First-principles data

PET-MAD-S 1.6 (machine-learned potential) run on CaB2S4 (I4/m) finished: bulk modulus B_0 = 37 GPa
r²SCAN run on La2Mo2C3 (C2/m), +3% biaxial strain in the (100) plane finished: longest La–X distance (X = first-shell neighbor) = 2.822 angstrom, out-of-plane strain normal to (100) = -2.753 %
HSE06 run on GaSnBi (I4mm) finished: calculated VBM–CBM gap = 0.00 eV
SCAN+rVV10 run on Li2InBS4 (Ama2) (remark: doubtful: it includes the strain energy of another functional's geometry) finished: E − E(I-4 ordering) = 45.65 meV per atom
MS1 run on Hf2V2SiGe (Fmm2) finished: average DOS within approximately ±0.4 eV of the Fermi level = 0.537 states/eV per atom
HSE06 run on Sn2BeCd3Se6 (P3m1) finished: cell volume per atom = 29.4 Å³/atom
GGA-PBEsol run on Nb5CoZn4 (P4/mmm), keeping the Hf5CoZn4 lattice finished: calculated VBM–CBM gap = 0.00 eV
PET-OMat-S (machine-learned potential) run on Nb3Fe2Au (P4/mmm) finished: cell volume per atom = 15.5 Å³/atom
optB86b-vdW run on BI3 (P63/m), at p = 6 GPa finished: electron effective mass m* = 0.71 mₑ
HSE06+D3(BJ) run on CuOI (Pna21) finished: calculated E_g^dir = 0.281 eV
MS-PBEl run on Mn7Fe (Fm-3m) finished: average DOS within approximately ±0.2 eV of the Fermi level = 1.292 states/eV per atom
vdW-DF2 run on Cd4ZnS5 (R3m) finished: calculated E_g^dir = 1.235 eV
HISS run on InCoGaF6 (C2) finished: net magnetization = 0.33 Bohr magnetons per atom
LDA run on U2Ir2Ga (P4/mbm) (remark: doubtful) finished: cell volume per atom = 18.8 Å³/atom
GGA-PBEsol run on CaNb2O6 (C2/m) (remark: doubtful) finished: hole conductivity effective mass (directional harmonic mean) = 1.374 mₑ
QSGW run on GeSiO4 (I41md), under biaxial strain of +3% in the (001) plane finished: calculated VBM–CBM gap = 6.81 eV